Calculated properties

At the r²SCAN+U level, BaMn₂O₅Sr (space group P4/mmm) (T = 300 K) shows a size of cubic forces relative to harmonic forces in per cent for classical thermal motion of 16, a percentage of the inverse lifetime of heat-carrying phonons due to four-phonon collisions of 5 and an off-diagonal contribution to lattice thermal conductivity in percent of 3.
At the r²SCAN level, C₃Mo₂Ta₂ (space group C2/m) shows a u_rms(C) along a at 298 K of 0.061 Å, a root mean square displacement (RMSD) of C along the crystallographic b axis at 298 K of 0.058 Å and a C c-axis RMS displacement at 298 K of 0.061 Å.
At the HSE06 + spin-orbit coupling level, hole carriers in I₂PdTe (space group P1̄) shows a S at carrier concentration 1e+18 cm⁻³ and T = 600 K of 244 μV/K, a S at carrier concentration 1e+19 cm⁻³ and T = 600 K of 399 μV/K, a S at carrier concentration 1e+20 cm⁻³ and T = 600 K of 227 μV/K and a S at carrier concentration 1e+21 cm⁻³ and T = 600 K of 98 μV/K.
According to r²SCAN+U, Mg₆MnNiO₈ (space group P4/mmm) (T = 600 K) has a size of cubic forces relative to harmonic forces in per cent for classical thermal motion of 19 and a percentage of the inverse lifetime of heat-carrying phonons due to four-phonon collisions of 11.